DFT results

HSE06 gives the Y$_{Hf}$-C$_{O}$ complex in hafnium zirconate (HfZrO$_{4}$) (space group Pc) (polar orthorhombic phase, Hf and Zr in alternate (001) planes, charge 0, spin 1/2, on the O site with 2 Hf and 2 Zr at a mean 2.19 Å, about C1 symmetry, nucleus: O with 1 C at 1.43 Å, 2 Zr at 2.17 to 2.22 Å and 2 Hf at 2.58 to 2.73 Å, 1.43 Å from the atom with the most spin) (remark: this charge is never the stable one) a p-orbital spin population in the atom's PAW sphere of 0.076 electrons.